cleavage of the IrBr–Br bond in gas-phase IrBr$_2$ | r2SCAN-D4//ωB97X-D3(BJ) (remark: not checked against measurements; includes a large, rough spin-orbit shift) | energy required to break the bond at T = 0 K 3.67 eV
the gas-phase dissociation TeI2 → TeI + I | CCSD(T)//ωB97X-D3(BJ) (remark: not checked against measurements) | energy required to break the bond at T = 0 K 1.45 eV
gas-phase dissociation SnCl3(NHMe) → SnCl3 + NHMe | B2GP-PLYP-D3(BJ)//ωB97X-D3(BJ) (remark: not checked against measurements) | energy required to break the bond at T = 0 K 2.74 eV
cleavage of the SnI$_2$–I bond in gas-phase SnI$_3$ | ωB97M-V//ωB97X-D3(BJ) (remark: not checked against measurements) | energy required to break the bond at T = 0 K 0.96 eV
the gas-phase dissociation OF2 → OF + F | PBE0-D3(BJ)//ωB97X-D3(BJ) (remark: not checked against measurements) | energy required to break the bond at T = 0 K 1.54 eV
cleavage of the TaCl$_2$–H bond in gas-phase TaHCl$_2$ | ωB97M-V//ωB97X-D3(BJ) (remark: not checked against measurements; a ground state's spin is unsure) | energy required to break the bond at T = 0 K 3.15 eV
gas-phase Pt(C$_2$H$_4$)(CO)$_3$ fragmentation yielding Pt(CO)$_3$ and C$_2$H$_4$ | PBE0-D3(BJ)//ωB97X-D3(BJ) (remark: not checked against measurements) | energy required to break the bond at T = 0 K 0.41 eV
the gas-phase dissociation WO2(NH2) → WO2 + NH2 | r2SCAN-D4//ωB97X-D3(BJ) (remark: not checked against measurements) | energy required to break the bond at T = 0 K 4.62 eV